Computed values

## (101) surface of α-cristobalite SiO$_2$ bearing 2.4 trimethylsiloxy and 2.4 OH groups per square nanometer, surface O atom (bonded to H and Si, and to B of the adsorbate; 3.3 Å below the adsorbate-free surface's top heavy atom) beside intact adsorbed BH3, coverage 0.61 × 10¹⁴ cm⁻²
r2SCAN+rVV10 results
remark: one of several forms of this termination; at best metastable, as a reacted form is lower
bonded O–H distance: 0.97 Å
bonded O–Si distance: 1.68 Å
d(O–B_ads): 1.68 Å

## hydroxyl-covered m-HfO$_2$($\bar{1}$11) with terminal OH at 2.3/nm², bridging OH at 2.3/nm² and H$_2$O at 2.3/nm², O atom (bonded to H and C; accepting an H bond from O, donating an H bond to O) of intact adsorbed hexafluoroacetylacetone (enol), coverage 0.76 × 10¹⁴ cm⁻²
r2SCAN+rVV10 results
remark: at best metastable, as a reacted form is lower; a bond of the surface opens
bonded O–H distance: 1.00 Å
bonded O–C distance: 1.41 Å
accepted H-bond length (H···acceptor, O donor): 1.64 Å
donated H-bond length (H···O): 1.64 Å
height relative to the topmost heavy atom of the surface before adsorption: 1.1 Å

## hydroxylated wz-ZnO(0001) (5.6 μ-OH nm⁻²), surface O atom (bonded to H and Zn, and to Zn of the adsorbate; 0.6 Å above the adsorbate-free surface's top heavy atom) beside the adsorbed product of the step O-ZnEt* + N2O → O-Zn(OEt)* + N2 (earlier: ZnEt2 binds at O-H and loses Et as C2H6), coverage 0.92 × 10¹⁴ cm⁻²
r2SCAN+rVV10 results
remark: the slab has an unscreened polarization field; the product may have lower forms
bonded O–H distance: 0.96 Å
bonded O–Zn distance: 1.98 Å
d(O–Zn_ads): 1.97 Å